Computed values

Q: What does HSE06 give for N in an interstitial position neighboring substitutional Ge (N_i–Ge_Si) in diamond cubic Si (space group Fd-3m, #227) (charge 0, spin 1/2, about Cs symmetry, nucleus: Si with 4 Si at 2.36 to 2.45 Å, 5.67 Å from the atom with the most spin) (remark: the isotropic part lacks core polarization)?
A: The smallest-magnitude principal value of the ²⁹Si hyperfine tensor is -80.1 MHz, the intermediate-magnitude principal value of the ²⁹Si hyperfine tensor is -80.9 MHz and the largest-magnitude principal value of the ²⁹Si hyperfine tensor is -99.6 MHz.

Q: What does HSE06 give for N in an interstitial position neighboring N at the C position (N_i–N_C) in 4H-CSi (4H polytype, charge +1, spin 1/2, on the quasi-cubic site of C, about Cs symmetry, nucleus: Si with 1 N at 1.72 Å and 3 C at 1.84 to 1.90 Å, 2.51 Å from the atom with the most spin) (remark: the isotropic part lacks core polarization)?
A: The smallest-magnitude principal value of the ²⁹Si hyperfine tensor is -65.9 MHz, the intermediate-magnitude principal value of the ²⁹Si hyperfine tensor is -65.9 MHz and the largest-magnitude principal value of the ²⁹Si hyperfine tensor is -79.5 MHz.